{"formula": "an O vacancy holding two H in amorphous InGaZnO4 of low density (5.24 g/cm³)", "case": "mean over sites, Fermi level at the conduction band minimum, against ½O2 and ½H2", "xc": "DD-PBE0", "remark": "a learned potential made the glass; not checked against measurements", "ΔEf (charge +2) [eV]": 4.18, "ΔEf (charge 0) [eV]": 3.85}